Simulation summary

When Ta₄VW₅ [P4/mmm] is calculated with DFT-r2SCAN, the average Bader charge of Ta is 0.68 e, the average Bader charge of V is 0.77 e and the average Bader charge of W is -0.70 e.
We ran r²SCAN+rVV10 on LiAg₂AsSe₄ [I4̄] and found that its enthalpy of formation is -0.32 eV per atom.
We ran DFT-r2SCAN on Y₈Si₃PS₄ [R3̄m] and found that its DOS at E_F is 0.18 per eV per atom.
When Cs₂NaCu₂Cl₆ [C2/m] is calculated with r²SCAN+U+rVV10, the volume is 28.0 Å³/atom.
When Mg2Pt2Ge [C2/c] is calculated with DFT-r2SCAN, the 450 nm reflectance is 49 %, the 550 nm reflectance is 53 %, the 633 nm reflectance is 57 % and the 650 nm reflectance is 57 %.
When tin-119 Mössbauer spectra of CaPd₉Sn₂ [P4/mmm] is calculated with DFT-r2SCAN, the isomer shift (IS) at the Sn site relative to CaSnO₃ or SnO₂ is 1.72 mm/s, the ΔE_Q(Sn) is 0.16 mm/s, the V_zz(Sn) is -1.91 ×10²¹ V/m² and the η_Q(Sn) is 0.00.
When CsTlSnCl4 [I4mm] is calculated with r²SCAN+rVV10, the mean atoms-in-molecules (AIM) basin volume for Cs is 40.5 Å³, the mean atoms-in-molecules (AIM) basin volume for Tl is 35.6 Å³, the mean atoms-in-molecules (AIM) basin volume for Sn is 20.9 Å³ and the mean atoms-in-molecules (AIM) basin volume for Cl is 34.8 Å³.
We ran DFT-r2SCAN on CrRu₃ [P6₃/mmc] and found that its average Bader charge of Cr is 0.87 e and its average Bader charge of Ru is -0.29 e.
When Y₂IrAu [Fm3̄m] is calculated with DFT-r2SCAN, the plasma energy is 5.73 eV, the Fermi-surface rms average of v_F is 7.17 ×10⁵ m/s and the product of electrical resistivity ρ and carrier mean free path λ is 11.1 ×10⁻¹⁶ Ω m².
When NiPt₉Zn₂ [P4/mmm] is calculated with DFT-r2SCAN, the minimum Ni–Pt interatomic distance is 2.72 Å, the minimum Pt–Pt interatomic distance is 2.72 Å and the minimum Pt–Zn interatomic distance is 2.75 Å.
When Ba5Pt2Au [Cmcm] is calculated with DFT-r2SCAN, the minimum Ba–Pt interatomic distance is 3.06 Å and the minimum Ba–Au interatomic distance is 3.24 Å.
We ran r²SCAN+rVV10 on Ni(SCN)2 [C2/m] and found that its V_zz(N) is -3.34 ×10²¹ V/m², its η_Q(N) is 0.15, its magnitude of the N quadrupole coupling constant is 1.65 MHz, its N NQR frequency ν_NQR (highest line) is 1.30 MHz, its V_zz(S) is 20.5 ×10²¹ V/m² and its η_Q(S) is 0.12.
We ran r²SCAN shifted to the HSE06 gap on Rb₃Ru₂O₆ [R3] and found that its n(E ⊥ c) at 589 nm is 2.05 and its index of refraction along c at a wavelength of 589 nm is 0.01.
When C₁₈H₁₇ClN₂O₂ [P1̄] is calculated with r²SCAN+rVV10, the mean atoms-in-molecules (AIM) basin volume for C is 9.9 Å³, the mean atoms-in-molecules (AIM) basin volume for H is 6.1 Å³, the mean atoms-in-molecules (AIM) basin volume for O is 16.8 Å³, the mean atoms-in-molecules (AIM) basin volume for N is 12.8 Å³ and the mean atoms-in-molecules (AIM) basin volume for Cl is 28.6 Å³.
We ran DFT-r2SCAN on Y₂Ni₂Sn [Immm] and found that its elastic constant C11 is 151 GPa, its elastic constant C12 is 84.7 GPa, its elastic constant C13 is 86.7 GPa, its elastic constant C22 is 135 GPa, its elastic constant C23 is 65.5 GPa and its elastic constant C33 is 122 GPa.
We ran DFT-HSE06 on FrLiMgSe₂ [I4̄m2] and found that its calculated electronic band gap is 3.52 eV.